* Ag₁₂Cr₂Mo (I4/m): PET-OMat-S (machine-learned potential) lowest q = 0 optical phonon frequency ν_opt (minus sign if imaginary) 79.00 cm⁻¹
* As₂Cu₂GaHf₂Si (P4̄m2): PBEsol lowest q = 0 optical phonon frequency ν_opt (minus sign if imaginary) 80.30 cm⁻¹